{"compound": "SrAgCu2", "space_group": "R-3m", "method": "PBEsol", "direction-averaged ρλ [10⁻¹⁶ Ω m²]": 13.24, "resistivity–mean free path product in the basal plane [10⁻¹⁶ Ω m²]": 11.08, "out-of-plane (c-axis) ρλ product [10⁻¹⁶ Ω m²]": 21.71, "ν_H": 0.334, "isotropic aggregate V_P [km s⁻¹]": 3.643, "polycrystalline transverse sound velocity [km s⁻¹]": 1.818}